Calculated properties

r2SCAN run on GaAl6P4As3 [Imm2, #44], Ga_P[0] defect (site 2 of 2), 28-atom cell, from the pure elements finished: E_f = 3.76 eV
r2SCAN+D4 run on ordered CdS0.5Se0.5 [I-42d, #122], He_i[0] defect, 40-atom cell, from the pure elements finished: E_f = 0.44 eV
LDA run on KCuF3 [Pm-3m], neutral H interstitial, 40-atom cell, from the pure elements (remark: doubtful: it includes the strain energy of another functional's geometry) finished: E_f = 1.60 eV
r2SCAN run on HfZr4TiSi4 [P4/m, #83], B_i[0] defect, 30-atom cell, from the pure elements finished: E_f = -0.80 eV
HSE06 run on Ta3W4 [I4/mmm, #139], Vac_Ta[0] defect (8-fold site), 35-atom cell, Ta-rich (remark: doubtful: it includes the strain energy of another functional's geometry) finished: E_f = 5.75 eV
PBEsol run on Ti4AlGeC2 [P-6m2], neutral Ge vacancy, 32-atom cell, from the pure elements finished: E_f = 2.53 eV
LDA run on In6AlAs6Sb [R3m, #160], H_i[0] defect, 42-atom cell, from the pure elements (remark: doubtful: it includes the strain energy of another functional's geometry) finished: E_f = 0.76 eV
vdW-DF2 run on ordered Cd0.625Zn0.375Se [P3m1, #156], Cd_Zn[0] defect (site 3 of 3), 48-atom cell, from the pure elements (remark: doubtful: it includes the strain energy of another functional's geometry) finished: E_f = 0.50 eV
BEEF-vdW run on Mg4IrRhSn2 [P-6m2, #187], Rh_Mg[0] defect (next to 1 Ir, 4 Mg, 3 Rh and 3 Sn), 32-atom cell, from the pure elements (remark: doubtful: it includes the strain energy of another functional's geometry) finished: E_f = 0.09 eV
PBEsol run on SrZn3Ga9 [P-1, #2], Vac_Ga[0] defect (6-fold site), 26-atom cell, from the pure elements finished: E_f = 0.32 eV
PBEsol run on Sc6Ge2PTe3 [C2/m, #12], Vac_Sc[0] defect (site 1 of 2), 36-atom cell, from the pure elements finished: E_f = 3.69 eV
PBEsol run on Pt2NiZn [P4/mmm, #123], H_i[0] defect, 32-atom cell, from the pure elements (remark: doubtful: the cells may be in different spin or electronic states, so their differences needn't come from the stated change) finished: E_f = 0.25 eV
mBEEF run on SrPb2O2Cl2 [C2/m, #12], Sr_Pb[0] defect, 28-atom cell, from the pure elements (remark: doubtful: it includes the strain energy of another functional's geometry) finished: E_f = -3.92 eV
r2SCAN run on Rb2PdP2 [Cmcm, #63], P_Pd[0] defect, 30-atom cell, from the pure elements finished: E_f = 2.15 eV
PET-OMAD-S (machine-learned potential) run on HfCuAl5 [P4/mmm, #123], B_i[0] defect, 28-atom cell, from the pure elements finished: E_f = 1.01 eV
r2SCAN run on TaCo [P6_3/mmc, #194], Co_Ta[0] defect (16-fold site), 36-atom cell, Co-rich finished: E_f = 0.90 eV
r2SCAN run on Pt2PdGe [Fmmm, #69], Vac_Pt[0] defect (13-fold site), 32-atom cell, from the pure elements finished: E_f = 0.75 eV
LDA run on Ta3NbC2N2 [P3m1, #156], Vac_N[0] defect (next to 1 Nb and 3 Ta), 32-atom cell, from the pure elements (remark: doubtful: it includes the strain energy of another functional's geometry) finished: E_f = 3.58 eV
PBEsol+D3(BJ) run on NaBe4As3 [R-3m], neutral O interstitial, 32-atom cell, from the pure elements (remark: doubtful: it includes the strain energy of another functional's geometry) finished: E_f = -2.28 eV
r2SCAN run on La2FeGe4 [Amm2], neutral Ge vacancy (site 1 of 4), 35-atom cell, from the pure elements (remark: doubtful) finished: E_f = 1.35 eV
PET-OMat-S (machine-learned potential) run on Mg2Pb2SnS5 [R3m, #160], Vac_Mg[0] defect (site 1 of 2), 30-atom cell, from the pure elements finished: E_f = 2.97 eV
PBEsol run on Ti2AlSn [P4/mmm], neutral C interstitial, 32-atom cell, from the pure elements finished: E_f = -0.64 eV
r2SCAN+D4 run on InGaAl4P6 [P3m1, #156], Vac_Al[0] defect (site 2 of 4), 36-atom cell, from the pure elements (remark: doubtful: it includes the strain energy of another functional's geometry) finished: E_f = 5.51 eV
HSE06 run on AuHf [P4/nmm, #129], O_i[0] defect, 32-atom cell, from the pure elements (remark: doubtful: it includes the strain energy of another functional's geometry) finished: E_f = -4.93 eV
HSE06 run on KCaCl3 [Cmcm, #63], Vac_Cl[0] defect (site 1 of 2), 30-atom cell, from the pure elements (remark: doubtful: it includes the strain energy of another functional's geometry) finished: E_f = 4.64 eV
r2SCAN run on Y2Sc5InN8 [P4/mmm, #123], Vac_N[0] defect (next to 2 In, 2 Sc and 2 Y), 32-atom cell, from the pure elements finished: E_f = 2.44 eV
HSE06 run on Zr2PtNiGe4 [Pm, #6], Ni_Ge[0] defect (next to 3 Ge, 2 Ni, 1 Pt and 3 Zr), 32-atom cell, from the pure elements (remark: doubtful: it includes the strain energy of another functional's geometry) finished: E_f = 0.69 eV
HSE06 run on Ca2Rh4Sn3Sb [P-4m2, #115], Vac_Rh[0] defect (site 3 of 3), 30-atom cell, from the pure elements (remark: doubtful: it includes the strain energy of another functional's geometry) finished: E_f = 1.43 eV
SG4 run on Zr4InSiC2 [P-6m2, #187], Si_In[0] defect, 32-atom cell, from the pure elements (remark: doubtful: it includes the strain energy of another functional's geometry) finished: E_f = 0.19 eV
PBEsol run on ZrTi4Fe5 [P4/mmm], neutral Zr vacancy, 40-atom cell, from the pure elements (remark: doubtful) finished: E_f = 3.08 eV
r2SCAN+rVV10 run on SrSbAsO6 [P312, #149], O_i[0] defect, 27-atom cell, from the pure elements finished: E_f = 1.44 eV
rVV10 run on ScGeSb3Te7 [P3m1], neutral Te vacancy (site 4 of 7), 36-atom cell, from the pure elements finished: E_f = 1.66 eV